Simulation summary

* SrAg4PSb (R3m, rhombohedral), (0001) plane strained biaxially by -3%, remaining dimensions unchanged: PBEsol calculated band gap 0.00 eV
* ScGaN2 (P3m1, trigonal), +4.5% equibiaxial strain in (11-20): LDA (VWN) calculated band gap 1.77 eV